## ordered Y2Si1.5Ge0.5O7 (space group P2_1)
LAK results
remark: doubtful: it includes the strain energy of another functional's geometry
excess enthalpy over a mechanical mixture of P43212 Y2Ge2O7 and P43212 Y2Si2O7: 2.903 meV atom⁻¹